Calculated properties

formula & space group & system & method & remark & E$_{surf}$ [J/m2] \\
\hline
Y-Ni-Cu compound Y$_{2}$Ni$_{2}$Cu & Immm, no. 71 & (1 1 2) face, non-spin-polarized & r2SCAN & - & 1.4 \\
InAl$_{2}$As$_{3}$ (indium aluminum arsenide) & Cc, no. 9 & (0 2 1) face & r2SCAN & - & 0.9 \\
cation-ordered orthorhombic TiZnN$_{2}$ & - & (1 1 0) face & r2SCAN & - & 1.7 \\
Tb-Ir-Hg compound Tb$_{2}$Ir$_{2}$Hg & C2/c, no. 15 & (1 0 1) face & PBEsol & - & 1.2 \\
cubic quadruple perovskite Mn$_{7}$CdO$_{12}$ & - & (3 1 0) face & r2SCAN & - & 1.2 \\
CuAlGeTe4 & I-4 & (100) surface & r2SCAN+rVV10 & - & 0.5 \\
CsTlF$_{4}$ (cesium thallium fluoride) & Pbcm, no. 57 & (0 1 0) face & r2SCAN & perhaps lowered by a distortion & 0.3 \\
Sc-Co-Al compound Sc$_{2}$Co$_{2}$Al & Immm, no. 71 & (0 1 3) face & r2SCAN & - & 1.6 \\